DFT results

Within r2SCAN+rVV10, triclinic F12MgSb2 (space group P-1) is found to have an elastic constant C11 of 50.5 GPa, an elastic constant C12 of 15.3 GPa, an elastic constant C13 of 10.5 GPa, an elastic constant C22 of 77.4 GPa, an elastic constant C23 of 18.8 GPa and an elastic constant C33 of 42.0 GPa.